DFT results

- α-cristobalite SiO2(101) with 4.9 single silanols per nm², reaction O-SiH3* + AcOH → O-SiH2(OAc)* + H2 (co-reactant's ligand exchange; following O-H* + SiH3(NiPr2) → O-SiH3* + HNiPr2; the grafted Si is bonded to one O of the surface), 1.63 nm² cell: HSE06-D3(BJ)//r²SCAN+rVV10 (remark: r2SCAN+rVV10 missed its lab check on barriers) activation energy E_a measured from the adsorbed state 1.17 eV, saddle-point energy relative to the reactant asymptote 0.32 eV, reverse barrier height measured from the adsorbed product state 1.39 eV